Calculated properties

Formula & Space group & Functional & L* & CIE 1976 a* coordinate & CIELAB b* (+ yellow, − blue) & CIELAB chroma C* \\
\hline
YAgSi & P-62m & DFT (r2SCAN) & 74 & 0.00 & -2 & 2 \\
RhNbGe & P$\bar{6}$m2, No. 187 & DFT (r2SCAN) & 81 & -6 & -1 & 6 \\
W$_{4}$Nb$_{2}$Ta$_{3}$ & C2/m, No. 12 & DFT (r2SCAN) & 79 & 1 & 3 & 3 \\
Zr3IrS & Cmcm & DFT (r2SCAN) & 79 & -1 & 9 & 10 \\